Computed values

the reaction Ti(C6H6)2(g) + 2 SiH3N(CH3)2(g) → TiSi2(s) + C6H6(g) + 2 CH3NCH2(g) + 3 C2H2(g) + 4 H2(g) was studied in r2SCAN+rVV10//rev-vdW-DF2 (remark: this method missed its lab check, putting depositions too far uphill), where its ΔEel for the reaction equals 8.92 eV, its free energy change of the reaction at 200 °C, 1 bar of each gas equals 3.53 eV, its free energy change of the reaction at 300 °C, 1 bar of each gas equals 2.56 eV and its free energy change of the reaction at 400 °C, 1 bar of each gas equals 1.58 eV.
Within RPBE//rev-vdW-DF2, the reaction Cu(hfac)2(g) + 2 AlH3(N(CH3)3)(g) → Cu(s) + 2 AlH2(hfac)(g) + 2 N(CH3)3(g) + H2(g) (hfac: hexafluoroacetylacetonate) (remark: this method missed its lab check, putting depositions too far uphill) is found to have a ΔEel for the reaction of -3.06 eV, a free energy change of the reaction at 200 °C, 1 bar of each gas of -4.57 eV, a free energy change of the reaction at 300 °C, 1 bar of each gas of -4.85 eV and a free energy change of the reaction at 400 °C, 1 bar of each gas of -5.14 eV.
Within optB88-vdW//rev-vdW-DF2, the reaction Mo(acac)3(g) + 15/16 Si2H6(g) → Mo(s) + 15/8 SiH3OC(CH3)(CHC(CH3)(O))(g) + 9/16 CH2CCHCCH(g) + 9/16 CH3CHO(g) + 27/16 HCHO(g) (acac: acetylacetonate) (remark: this method missed its lab check, putting depositions too far uphill) is found to have a ΔEel for the reaction of 4.82 eV, a free energy change of the reaction at 200 °C, 1 bar of each gas of 2.23 eV, a free energy change of the reaction at 300 °C, 1 bar of each gas of 1.74 eV and a free energy change of the reaction at 400 °C, 1 bar of each gas of 1.26 eV.
Within rev-vdW-DF2, the reaction Ru(acac)3(g) → Ru(s) + 9/2 C2H4(g) + 6 CO(g) + 3/2 H2(g) (acac: acetylacetonate) (remark: this method missed its lab check, putting depositions too far uphill) is found to have a ΔEel for the reaction of 10.04 eV, a free energy change of the reaction at 200 °C, 1 bar of each gas of 0.77 eV, a free energy change of the reaction at 300 °C, 1 bar of each gas of -0.92 eV and a free energy change of the reaction at 400 °C, 1 bar of each gas of -2.61 eV.
Within rev-vdW-DF2, the reaction 7/3 Al(C2H5)3(g) + RuCl4(g) → RuAl(s) + 4/3 AlCl3(g) + 7 C2H4(g) + 7/2 H2(g) (remark: this method missed its lab check, putting depositions too far uphill) is found to have a ΔEel for the reaction of -0.98 eV, a free energy change of the reaction at 200 °C, 1 bar of each gas of -7.08 eV, a free energy change of the reaction at 300 °C, 1 bar of each gas of -8.14 eV and a free energy change of the reaction at 400 °C, 1 bar of each gas of -9.20 eV.
Within RPBE//rev-vdW-DF2, the reaction Co(iPr-amd)2(g) + 2 BH3(g) → Co(s) + 2 BH2N(C(CH3)(NCH(CH3)2))(CH(CH3)2)(g) + H2(g) (iPr-amd: N,N'-diisopropylacetamidinate) (remark: this method missed its lab check, putting depositions too far uphill) is found to have a ΔEel for the reaction of -4.44 eV, a free energy change of the reaction at 200 °C, 1 bar of each gas of -4.40 eV, a free energy change of the reaction at 300 °C, 1 bar of each gas of -4.40 eV and a free energy change of the reaction at 400 °C, 1 bar of each gas of -4.40 eV.